{"compound": "Cu2SiSe2S", "space_group": "Cmc21", "method": "PET-OMAD-S (machine-learned potential)", "v_t (polycrystal) [km/s]": 2.492, "Debye temperature from elastic constants [K]": 311.2}
{"compound": "V2W", "space_group": "P-3m1", "method": "HSEsol", "D(E) averaged from about 0.2 eV below to about 0.2 eV above E_F [states/eV per atom]": 0.959, "average Fermi velocity [10⁵ m/s]": 3.949}
{"compound": "ZrRhPdAu", "space_group": "Pmmm", "method": "DFT (PBEsol)", "D(E) averaged from about 0.4 eV below to about 0.4 eV above E_F [states/eV per atom]": 0.341}
{"compound": "Co4Ni", "space_group": "C2/m", "method": "DFT (PBEsol)", "magnetization M [μB per atom]": 1.41}
{"compound": "BaCuAs", "space_group": "P63/mmc", "system": "neutral arsenic-on-copper antisite defect, 24 atoms/cell", "method": "SG4", "D(E) averaged from about 0.4 eV below to about 0.4 eV above E_F [states/eV per atom]": 0.225}
{"compound": "CaGeO3 wollastonite", "space_group": "P-1", "system": "substitutional scandium on the calcium site (site 3 of 3), 1 out of 6", "method": "DFT (PBEsol)", "energy of substitution [eV]": 0.88}
{"compound": "LiNbO3-type ZnTiO3", "system": "substitutional indium on the zinc site, 1 out of 8", "method": "DFT (PBEsol)", "total magnetization of the cell [μB]": 0.994, "maximum spin magnetic moment on a single atom [μB]": 0.108}
{"compound": "Ti2Al", "space_group": "I4/mmm", "method": "vdW-DF3-opt2", "D(E) averaged from about 0.4 eV below to about 0.4 eV above E_F [states/eV per atom]": 0.911}
{"compound": "Y8Sn5Bi", "space_group": "I-4", "system": "neutral hydrogen in an interstitial position, 28 atoms/cell", "method": "DFT (r2SCAN)", "D(E) averaged from about 0.4 eV below to about 0.4 eV above E_F [states/eV per atom]": 0.551}
{"compound": "Au2Zn2Al", "system": "slab model of the (010) surface, ≈14-Å-thick layer, indices in the ordered crystal's lattice basis", "method": "WC", "workfunction [eV]": 4.29}
{"compound": "wurtz-stannite Ag2CdSiS4", "system": "substitutional zinc on the silver site, 1 out of 8", "method": "r2SCAN+rVV10", "energy of substitution [eV]": 0.56}
{"compound": "ordered Cs1.5Na0.5AuAs", "space_group": "Pm", "method": "hybrid DFT (HSE06)", "E_f [eV per atom]": -0.50}
{"compound": "Ta5Mo", "space_group": "P-3m1", "system": "V substituting for Mo, 1 in 6", "method": "DFT (PBEsol)", "D(E) averaged from about 0.4 eV below to about 0.4 eV above E_F [states/eV per atom]": 1.157}
{"compound": "(110)-oriented NiAu4Cu5 surface", "space_group": "P4/mmm", "system": "slab thickness = 4.1 Å", "method": "DFT (r2SCAN)", "γ_surf [J/m2]": 1.42}
{"compound": "BaGdO2", "space_group": "C2/m", "method": "hybrid DFT (HSE06)", "magnetization M [μB per atom]": 1.76}
{"compound": "KZnP", "system": "slab model of the (11-20) surface, ca. 8 Å thick, outermost potassium exchanged for cesium", "method": "DFT (PBEsol)", "computed VBM–CBM gap [eV]": 1.25}
{"compound": "(110)-oriented MgY2 surface", "space_group": "P4/mmm", "system": "slab thickness = 10.3 Å", "method": "DFT (PBEsol)", "D(E) averaged from about 0.2 eV below to about 0.2 eV above E_F [states/eV per atom]": 1.461}
{"compound": "(100)-oriented Pb6S5Te surface", "space_group": "C2/m", "system": "slab thickness = 10.4 Å", "method": "DFT (r2SCAN)", "electron affinity (EA) [eV]": 3.15}
{"compound": "Ba2AuCu", "system": "slab model of the (11-20) surface, ca. 9 Å thick, outermost gold exchanged for lithium", "method": "DFT (PBEsol)", "average distance from each atom to its closest neighbor [Å]": 2.877, "vertical height h between the lowest and highest atoms [Å]": 7.681, "separation between a replacement atom and the closest atom in the rest of the thin film [Å]": 2.542}
{"compound": "Pt2Se3Te", "space_group": "P2/m", "system": "Bi substituting for Te, 1 in 4", "method": "DFT (r2SCAN)", "remark": "doubtful: it includes the strain energy of another functional's geometry", "energy of substitution [eV]": 0.25}
{"compound": "Sr2Ga2Al", "space_group": "C2/m", "system": "(010) surface, 4.6 Å film", "method": "SOGGA", "remark": "doubtful: it includes the strain energy of another functional's geometry", "γ_surf [J/m2]": 0.78}
{"compound": "(001)-oriented FeAsSe surface", "space_group": "P21/c", "system": "slab thickness = 10.8 Å", "method": "HISS", "computed VBM–CBM gap [eV]": 1.82, "experimental value": "bulk FeAsSe (arsenopyrite type, P21/c): band gap 0.6 eV (ceramic, thermal gap, from data at 600-900 K, resistivity versus temperature)"}
{"compound": "PbRu2ZrO6", "space_group": "R3", "method": "DFT-LDA", "D(E) averaged from about 0.4 eV below to about 0.4 eV above E_F [states/eV per atom]": 0.667, "degree of spin polarisation around E_F [%]": -15.64, "maximum spin magnetic moment on a single atom [μB]": 0.455}
{"compound": "Hf3W3C4Si2", "space_group": "P3m1", "system": "neutral W-on-Hf antisite (site 2 of 3), 48-atom cell", "method": "DFT (r2SCAN)", "remark": "doubtful: the cells may differ in a second way, such as a distortion that only some of them made, so their differences needn't come from the stated change", "largest displacement magnitude among host-lattice atoms [Å]": 0.288}
{"compound": "cubic CaSiO3 perovskite", "system": "substitutional antimony on the calcium site, 1 out of 8", "method": "DFT (r2SCAN)", "total magnetization of the cell [μB]": 0.988, "maximum spin magnetic moment on a single atom [μB]": 0.450}
{"compound": "Sc4InAl2N7", "space_group": "Cm", "system": "neutral In-on-Al antisite (site 2 of 2), 42-atom cell, from the pure elements", "method": "vdW-DF", "remark": "doubtful: it includes the strain energy of another functional's geometry", "formation energy [eV]": 4.01}
{"compound": "monoclinic InNbO4", "system": "substitutional palladium on the indium site, 1 out of 4", "method": "hybrid DFT (HSE06)", "computed largest spacing between adjacent energy levels near the Fermi level [eV]": 1.647, "computed highest occupied to lowest unoccupied eigenvalue gap [eV]": 1.647, "total magnetization of the cell [μB]": 1, "maximum spin magnetic moment on a single atom [μB]": 0.628}
{"compound": "(100)-oriented CdSn4Te5 surface", "space_group": "I4", "system": "slab thickness = 9.8 Å", "method": "DFT (r2SCAN)", "remark": "doubtful: it includes the strain energy of another functional's geometry", "γ_surf [J/m2]": 0.24}
{"compound": "(001)-oriented V2Se3 surface", "space_group": "P-1", "system": "slab thickness = 7.8 Å", "method": "DFT (r2SCAN)", "remark": "not the ground state", "average distance from each atom to its closest neighbor [Å]": 2.470, "geometric slab thickness excluding atomic radii [Å]": 6.416, "minimum interatomic distance [Å]": 2.400}
{"compound": "Co5Ni4Ag3", "space_group": "Cm", "method": "DFT (PBEsol)", "calculated density [g cm⁻³]": 9.800, "average distance from each atom to its closest neighbor [Å]": 2.430, "unit cell dimension a [Å]": 9.345, "cell parameter along the b axis [Å]": 2.582, "lattice parameter c [Å]": 12.62, "lattice parameter β (conventional cell) [°]": 108.4}
{"compound": "FeNi6Zn", "space_group": "P4/mmm", "system": "neutral hydrogen in an interstitial position, 32-atom cell, μ_i = μ_i(pure element)", "method": "DFT (PBEsol)", "formation energy [eV]": -0.31}
{"compound": "Cu3Au5", "space_group": "Amm2", "method": "DFT (r2SCAN)", "volume [A^3/atom]": 15.5}